{"formula": "willemite-II Si3N4", "sg": "I-43d", "case": "-1.5% uniaxial strain along [001]", "xc": "PBE", "remark": "doubtful", "hole mass (harmonic mean over directions) [m_e]": 1.361}